Computed values

| compound | case | theory | remark | core-level Mo 3d5/2 binding energy (from the Fermi level, calibrated to one measured line) [eV] | core-level Mo 3d5/2 binding-energy shift (relative to the substrate's own line) [eV] |
|---|---|---|---|---|---|
| half-monolayer (2×1) phase of O in triply coordinated sites on Mo(110) | surface Mo atom (bonded to 2 O and 10 Mo, and to N of the adsorbate; 1.1 Å below the adsorbate-free surface's top heavy atom) beside the adsorbed product of the step N2H4 → NHNH2* + H* (N2H4 dissociates at a bond to H), surface coverage 0.89 nm⁻² | RPBE ΔSCF on r2SCAN+rVV10 geometries | the product may have lower forms | 228.29 | 0.40 |